Calculated properties

With DFT-r2SCAN, we obtain for an O atom (bonded to 1 Ga and 3 Zn at 1.83 to 2.40 Å) in amorphous 1:3:6 indium-gallium-zinc oxide (pristine, quenched model 5) (remark: such values missed their lab check; a learned potential made the glass) a quadrupole coupling C_Q of ¹⁷O of 3.22 MHz and a field-gradient asymmetry η of 0.37.
With r2SCAN+rVV10, we obtain for layered hexagonal (held flat) GaN with Zn on 16.7% of the cation sites and Si on 16.7% of the cation sites (clamped to the wurtzite phase's (0001) plane at 0% biaxial strain, one quasi-random Ga32Zn8Si8N48 cell) (remark: not checked against measurements) a lattice constant a of 3.148 Å and a lattice constant c of 5.059 Å.
With ωB97M-V/SMD//B3LYP-D4, we obtain for the aqueous oxidation of the Ge-Ge bond of Ge(OGeH3)2(GeH3)-GeH3 (a cluster model of germanium under its native oxide) by HO2⁻ (microsolvated by 3 additional H2O, c(etchant) = 1 mol/L, oxidation in multiple steps) (remark: this method missed its lab check) a Gibbs energy of the reactant complex relative to the separated reactants (25 °C) of 19.1 kJ/mol, a Gibbs energy of the intermediate relative to the separated reactants (adduct, 25 °C) of 14.4 kJ/mol, a Gibbs energy of the second transition state relative to the separated reactants (Ge-O forms, Ge-Ge breaks and O-O breaks, 25 °C) of 74.4 kJ/mol and a Gibbs energy of the product complex relative to the separated reactants (25 °C) of -364.6 kJ/mol.
Calculations on the gas-phase ligand exchange Rh(C2H4)2(acac) + GeH4 → RhH(C2H4)2 + GeH3OC(CH3)(CHC(CH3)(O)) (acac: acetylacetonate) with ωB97X-D3(BJ) yield a reaction entropy at 298 K and 1 bar of 64.1 J/(mol K) and a zero-point contribution to the reaction enthalpy of -3.0 kJ/mol.